First-principles data

| Crystal | Symmetry | Case | Method | Result |
|---|---|---|---|---|
| monoclinic Cu2MgSiTe3S(11-1) slab | Cm, monoclinic | terminated by half a plane of Mg over Te, from the bulk band edges | r2SCAN+rVV10 | E_vac − E_CBM 3.69 eV |
| A15 Mo3Ga(100) slab | Pm-3n, cubic | terminated by Mo2Ga over Mo | DFT-r2SCAN | vacuum work function 4.65 eV |
| rhombohedral YAuS2 | R-3m, rhombohedral | yttrium-site chromium (Cr(Y)) | r2SCAN+rVV10 with HSE06 band edges | number of unpaired electrons in the 0 charge state 3; number of unpaired electrons in the -1 charge state 4 |
| YCu7O12 | Im-3 | (100) surface, ending in half a plane of Cu over 2 O, from the bulk band edges | DFT-HSE06 | E_vac − E_CBM 5.91 eV |